DFT results

PtRh3 (No. 221)
functional: rev-vdW-DF2
E_f: -0.02 eV atom⁻¹

Cs3Br2I (No. 164), on the lattice of Cs3Cl2I
functional: HSE06+BSE
589 nm refractive index with excitonic contributions included: 1.868

gamma′-AlPt3
functional: r²SCAN
computed band-gap energy: 0.00 eV

ZnYAl4 (Immm)
functional: r²SCAN+rVV10
density of states within about 0.2 eV of the Fermi energy: 0.318 states/eV per atom

Sn2Mn2SrBaSb2 (No. 38)
functional: GGA-PBEsol
alloy formation enthalpy from the Cmcm parent compounds BaMnSnSb and SrMnSnSb: 1.509 meV atom⁻¹
VRH Poisson's ratio: 0.322
polycrystalline P-wave velocity: 3.526 km/s
shear sound speed (polycrystalline): 1.808 km/s
elastic Debye temperature θD: 201.8 K

Al4GaPAs4 (No. 44)
functional: DFT-LDA
volume: 21.8 Å³/atom

Ag2Au (No. 12), -2.25% biaxial strain in the (001) plane
functional: EAM (force field)
E(ε) − E(0): 7.995 meV atom⁻¹
avg. in-plane stress (+ = tension): -3.572 GPa

Ni3In (P63/mmc)
functional: HISS
magnetic moment per atom: 0.56 Bohr magnetons per atom

SnGdN (No. 129), at 0.5 GPa
functional: r²SCAN
magnetic moment per atom: 2.18 Bohr magnetons per atom

Ba3HfZrTiO9 (P3m1), +1% biaxial strain in the (0001) plane
functional: r²SCAN
E(ε) − E(0): 2.990 meV atom⁻¹
avg. in-plane stress (+ = tension): 3.372 GPa

MoVS3Se (No. 1)
functional: mTASK
computed band-gap energy: 0.00 eV

Sc2Se2Te (No. 71), +1% biaxial strain in the (100) plane
functional: AM05
computed band-gap energy: 0.48 eV

Li2AcInSe3S (Cm)
functional: r²SCAN
reciprocal of the direction-averaged inverse hole effective mass: 0.714 m_0

Cu2Ru4MoW (No. 38)
functional: DFT-LDA
remark: doubtful: it includes the strain energy of another functional's geometry
E_f: 0.11 eV atom⁻¹

AlZnBSe4 (No. 82)
functional: LDA+U
volume: 20.7 Å³/atom

PbSrC4N4S4 (No. 5), on the lattice of BaPbC4N4S4
functional: optB88-vdW
computed lowest direct bandgap: 3.039 eV

Ge3Si (P-4m2)
functional: AM05
computed lowest direct bandgap: 0.640 eV

RuRhP (F-43m)
functional: SevenNet-l3i5 (machine-learned potential)
polycrystalline P-wave velocity: 6.072 km/s
shear sound speed (polycrystalline): 2.499 km/s
elastic Debye temperature θD: 344.3 K

YIn5Bi2O14 (C2/m)
functional: SevenNet-0 (machine-learned potential)
elastic Debye temperature θD: 367.0 K

Cu6Ge2S (No. 189)
functional: r²SCAN
volume: 13.4 Å³/atom

Pt2SiGe3 (No. 156), on the lattice of Sn2SiGe3
functional: r²SCAN
remark: doubtful: a control may not isolate what it is meant to, or may not be quite as described
⟨dNN⟩: 2.453 Å
⟨d⟩ from the Pt site to its 4 NNs: 2.496 Å

SnZnP2 (No. 115)
functional: LAK
E_f: -0.31 eV atom⁻¹
experiment: SnZnP2 (I-42d): formation enthalpy -86.6 kJ/mol

GaCdBa (No. 194), on the lattice of BaCdSn
functional: r²SCAN+SOC
density of states within about 0.2 eV of the Fermi energy: 1.170 states/eV per atom

AuNi7 (No. 225)
functional: EAM (force field)
volume: 11.6 Å³/atom